{"formula": "individual tungsten atom adsorbed on the (111) surface of copper under an equibiaxial compressive strain of 1.5%", "xc": "r²SCAN+rVV10", "remark": "not checked against measurements", "hopping diffusion barrier in the easiest direction [eV]": 0.018}